Simulation summary

According to r²SCAN, a Zn atom (bonded to 4 O; 3.47 Å from the defect) at an O vacancy holding two H (charge 0; as two H on metals; the missing O was bonded to 2 In, 1 Ga and 1 Zn; nearest metals Zn at 2.0 Å, Ga at 2.4 Å, In at 2.5 Å, In at 2.5 Å and Ga at 3.3 Å) in low-density amorphous InGaZnO4 (4.75 g/cm³) (remark: such values missed their lab check; a learned potential made the glass) has a ⁶⁷Zn quadrupolar coupling constant C_Q of -18.0 MHz and an electric-field-gradient (EFG) asymmetry η of 0.86.